Computed values

Compound; Symmetry; Functional; Remark; Result
Sc6Ni5Ru; Cmmm; DFT-r2SCAN; -; energy of formation -0.5 eV/atom
MoW6 (40-41); R-3; DFT-r2SCAN; -; surface energy 3.8 J/m2
Ba2GaSe5Tm; Cmc2_1; DFT-r2SCAN; -; energy of formation -1.9 eV/atom
As2GeIn4S; I-4; r2SCAN+rVV10; -; volume 28 Å³/atom
wurtzite-stannite CdCu2GeS4; -; r2SCAN+rVV10; -; bulk modulus 80 GPa
Hf3ZrN4; Cmmm; DFT-r2SCAN; -; energy of formation -1.9 eV/atom
Cu4InMg (100); F-43m; PET-MAD, on structures that it relaxed and DFT didn't; on (100), next to Cu and Mg; energy of H2O's fragments side by side by a learned potential, which relaxed the structures -1.57 eV
KMo2O8Pr (101); I-4; DFT-r2SCAN; -; surface energy 0.7 J/m2
CuMgO4V; Cmcm; DD-r2SCANH with spin-orbit coupling; -; excess of the least direct gap over the band gap by DD-r2SCANH 0.19 eV
I2Se2V (11-2); C2/m; r2SCAN+D4; -; surface energy 0.1 J/m2
Ag2HgS4Sn (001); I-42m; r2SCAN+rVV10; -; surface energy 0.4 J/m2
Ba6AgIn3; P21/m; r2SCAN+rVV10; -; "density 5.46 g/cm³; energy above competing phases 39 meV/atom; cohesive energy 2.84 eV/atom; states at Fermi level 0.66 per eV per atom"